DFT results

## Al2ZnSe3S (Cm)
DFT-r2SCAN results
ρ: 3.989 g/cm³
mean nearest-neighbour distance: 2.346 Å
unit-cell edge length a: 7.649 Å
b: 7.575 Å
unit-cell edge length c: 5.580 Å
conventional unit cell angle β: 90.90 deg

## ZnNiRuZr (Pmmm)
DFT-r2SCAN results
ρ: 9.070 g/cm³
mean nearest-neighbour distance: 2.655 Å
unit-cell edge length a: 3.427 Å
b: 4.055 Å
unit-cell edge length c: 4.167 Å
average Zr-site bond length (14 nearest neighbors): 2.850 Å

## LuSc2LaO6 (P3m1)
DFT-r2SCAN results
ρ: 6.465 g/cm³
mean nearest-neighbour distance: 2.175 Å
unit-cell edge length a: 3.585 Å
unit-cell edge length c: 11.53 Å
mean first-shell distance ⟨R⟩ for the Sc site: 2.217 Å

## SiTeS (I2_12_12_1)
DFT-r2SCAN results
ρ: 3.625 g/cm³
mean nearest-neighbour distance: 2.276 Å
unit-cell edge length a: 5.751 Å
b: 6.335 Å
unit-cell edge length c: 9.443 Å
avg. distance from S to its 2 NNs: 2.161 Å

## fcc Pt
DFT-PBEsol results
ρ: 21.57 g/cm³
mean nearest-neighbour distance: 2.769 Å
unit-cell edge length a: 3.916 Å
average Pt-site bond length (12 nearest neighbors): 2.769 Å
expt.: density 21450 kg/m³ (cubic, 293 K), a = 3.916 Å (fcc, 293 K)

## VZrAs (I4/mmm)
DFT-r2SCAN results
ρ: 7.221 g/cm³
mean nearest-neighbour distance: 2.643 Å
unit-cell edge length a: 3.761 Å
unit-cell edge length c: 14.11 Å
average As-site bond length (9 nearest neighbors): 2.685 Å

## Rb2CsPF6 (R3)
DFT-HSE06 results
ρ: 3.358 g/cm³
mean nearest-neighbour distance: 2.223 Å
unit-cell edge length a: 7.050 Å
unit-cell edge length c: 15.47 Å
average P-site bond length (6 nearest neighbors): 2.068 Å

## SnMn2Te4 (Cmmm)
DFT-r2SCAN results
remark: not the ground state
ρ: 6.172 g/cm³
mean nearest-neighbour distance: 2.922 Å
unit-cell edge length a: 8.296 Å
b: 11.69 Å
unit-cell edge length c: 4.099 Å
mean first-shell distance ⟨R⟩ for the Te site: 2.928 Å

## Mo3TiTa2 (P4/mmm)
DFT-r2SCAN results
ρ: 11.81 g/cm³
mean nearest-neighbour distance: 2.766 Å
unit-cell edge length a: 3.201 Å
unit-cell edge length c: 9.576 Å
average Ti-site bond length (8 nearest neighbors): 2.758 Å

## Pb4S7O (P1)
DFT-r2SCAN results
ρ: 5.801 g/cm³
mean nearest-neighbour distance: 2.209 Å
unit-cell edge length a: 5.367 Å
b: 7.434 Å
unit-cell edge length c: 7.718 Å
avg. distance from O to its 3 NNs: 2.223 Å

## ZrMo3Ge2 (I4mm)
DFT-r2SCAN results
ρ: 8.517 g/cm³
mean nearest-neighbour distance: 2.683 Å
unit-cell edge length a: 3.889 Å
unit-cell edge length c: 13.52 Å
mean first-shell distance ⟨R⟩ for the Mo site: 2.733 Å

## TlLa2O4F (C2/m)
DFT-PBEsol results
ρ: 8.081 g/cm³
mean nearest-neighbour distance: 2.350 Å
unit-cell edge length a: 10.64 Å
b: 3.514 Å
unit-cell edge length c: 6.747 Å
conventional unit cell angle β: 112.9 deg

## W3V2C2N3 (P-6m2)
DFT-r2SCAN results
ρ: 12.29 g/cm³
mean nearest-neighbour distance: 2.128 Å
unit-cell edge length a: 2.850 Å
unit-cell edge length c: 13.82 Å
average V-site bond length (6 nearest neighbors): 2.124 Å

## Cr2ZrSiC4 (P3m1)
DFT-r2SCAN results
ρ: 4.850 g/cm³
mean nearest-neighbour distance: 1.932 Å
unit-cell edge length a: 3.266 Å
unit-cell edge length c: 10.06 Å
average Zr-site bond length (4 nearest neighbors): 2.146 Å

## InGa3N4 (P3m1)
DFT-r2SCAN results
ρ: 6.370 g/cm³
mean nearest-neighbour distance: 1.962 Å
unit-cell edge length a: 3.267 Å
unit-cell edge length c: 10.72 Å
average N-site bond length (4 nearest neighbors): 2.006 Å

## AlTi2Ru3 (P-3m1)
DFT-r2SCAN results
ρ: 8.399 g/cm³
mean nearest-neighbour distance: 2.583 Å
unit-cell edge length a: 4.322 Å
unit-cell edge length c: 5.205 Å
avg. distance from Al to its 8 NNs: 2.640 Å
avg. distance from Ti to its 8 NNs: 2.629 Å